r²SCAN run on tetragonal Ta₆MnFe in I4/mmm finished: largest spin moment within a sphere = 1.67 μB
r²SCAN run on cubic HfCoCuGa in F4̄3m finished: largest spin moment within a sphere = 1.41 μB
r²SCAN run on tetragonal Ti₂FePt in P4/mmm finished: largest spin moment within a sphere = 2.05 μB
r²SCAN+U run on NiGeIrO6 in P-31c finished: largest spin moment within a sphere = 1.70 μB, best other order less best altermagnet = -50 meV per magnetic atom